## CsCl-type CsH (Pm-3m), (110) surface, 13.1 Å film
r2SCAN meta-GGA results
distance between the film's outermost nuclei: 10.79 Å
shortest distance between two atoms: 3.192 Å

## PbCs2SbH (P2_1/m, No. 11), (0 1 0) slab, thickness t = 7.0 Å
r2SCAN meta-GGA results
distance between the film's outermost nuclei: 5.323 Å
shortest distance between two atoms: 1.913 Å

## CsGaBiH (P3m1), (11-20) surface, 13.6 Å film
DFT (PBEsol) results
distance between the film's outermost nuclei: 13.44 Å
shortest distance between two atoms: 1.616 Å

## PtRb2H6 (Fm-3m, No. 225), (1 1 0) slab, thickness t = 6.0 Å
HSE06 hybrid DFT results
distance between the film's outermost nuclei: 4.974 Å
shortest distance between two atoms: 1.625 Å